DFT results

With r²SCAN+D3(BJ)-ATM, we obtain for the (100) surface of Sr2Pt2In (C2/c) (5.0 Å film) an electron work function of 2.61 eV.
With MS-B86bl, we obtain for the (100) surface of CaPd2InGa (P4/nmm) (6.5 Å film) an electron work function of 3.72 eV.
Calculations on the (100) surface of BaRhIrSn2 (I-4m2) (6.7 Å film) with r2SCAN yield an electron work function of 3.52 eV.
With r2SCAN, we obtain for RuNi4Ga5(1 1 0) surface (P4/mmm) (film thickness 4.2 Å) an electron work function of 4.84 eV.
With HSE06, we obtain for Mg3Pd4Al2(10-11) surface (P-3m1) (film thickness 10.3 Å) an electron work function of 3.93 eV.
With HISS, we obtain for FeCo3Ga2(1 0 1) surface (P4/mmm) (film thickness 8.1 Å) an electron work function of 4.22 eV.
Calculations on a (001) surface slab of ZrIr2Si (around 10 Å in thickness, indices relative to the ordered structure's axes, outermost Ir exchanged for Co) with PBEsol yield an electron work function of 4.04 eV.
Calculations on Au3Ag(11-20) surface (P-6m2) (film thickness 8.6 Å) with PBEsol yield an electron work function of 4.86 eV.
Calculations on CaPtGe(0 0 1) surface (P21/c) (film thickness 13.9 Å) with r²SCAN+SOC yield an electron work function of 3.82 eV.
Calculations on La3Zn2(1 0 1) surface (I4/mmm) (film thickness 3.7 Å) with r2SCAN yield an electron work function of 2.75 eV.
With LDA, we obtain for Ti2AlO5(0 0 1) surface (Cmcm) (film thickness 4.8 Å) an electron work function of 3.56 eV.
Calculations on Pd2AgGa(1 1 0) surface (P4/mmm) (film thickness 8.2 Å) with HSE06 (remark: doubtful) yield an electron work function of 4.56 eV.
Calculations on a 2D sheet of ZrTe (P4/nmm) (1-layer slab) with rVV10 yield an electron work function of 3.73 eV.
With r2SCAN, we obtain for a (11-20) film of YbZnSn (about 9 Å thick, with Pb for the outermost Sn) an electron work function of 3.84 eV.
With r2SCAN, we obtain for the (100) surface of MnCo3 (I4/mmm) (3.5 Å film) an electron work function of 4.17 eV.
Calculations on the (100) surface of YScSn (P4/nmm) (10.9 Å film) with r2SCAN yield an electron work function of 3.42 eV.